First-principles data

| Crystal | System | Functional | Remark | Bond length N-C [Å] | Bond length N-Zr [Å] | Height above the adsorbate-free surface's top heavy atom [Å] |
|---|---|---|---|---|---|---|
| amorphous SiO₂ with 4.1 Si-CH₃ groups/nm² | N atom (in a molecule with no bond to the surface; bonded to 2 C and Zr; one of 3 alike) of intact adsorbed ZrCp(NMe2)3, adsorbed at an areal density of 0.69/nm² | r2SCAN+rVV10 | one small patch, and a learned potential made the glass | 1.45 | 2.06 | 0.4 |